Simulation summary

r2SCAN on HSE06 geometries gives vanadium replacing Si adjacent to Cl replacing C in 4H-SiC (space group P6_3mc, No. 186) (4H polytype, charge +3, spin 1/2, on the quasi-cubic site of C and the quasi-cubic site of Si, about Cs symmetry, nucleus: Si with 4 C at 1.87 to 1.90 Å, 3.21 Å from the atom with the most spin, mean of 2 alike) a net spin on the atom (in its Voronoi cell) of 0.003 electrons.
DD-PBE0 on HSE06 geometries gives the Ta-Mg pair (Ta(Hf)–Mg(Hf)) in polar orthorhombic HfO2 (space group Pca2_1, No. 29) (charge 0, spin 1/2, about C1 symmetry, nucleus: Hf with 7 O at 2.01 to 2.24 Å, 2.24 Å from the atom with the most spin) (remark: this charge is never the stable one; the electron may be partly the host's own) a net spin on the atom (in its Voronoi cell) of -0.012 electrons.
r2SCAN on HSE06 geometries gives the S-Bi pair (S(Ge)–Bi(Ge)) in Ge-I (at the measured lattice, charge 0, spin 1/2, about Cs symmetry, nucleus: Ge with 4 Ge at 2.44 to 2.45 Å, 2.44 Å from the atom with the most spin, mean of 2 alike) (remark: this charge is never the stable one; sensitive to the k-mesh) a net spin on the atom (in its Voronoi cell) of 0.059 electrons.
r2SCAN on HSE06 geometries gives Au on Si's site next to Ga on Si's site in diamond cubic Si (space group Fd-3m) (charge +1, spin 1/2, about Cs symmetry, nucleus: Ga with 3 Si at 2.39 to 2.40 Å and 1 Au at 2.64 Å, part of the defect, 4.08 Å from the atom with the most spin) a net spin on the atom (in its Voronoi cell) of 0.013 electrons.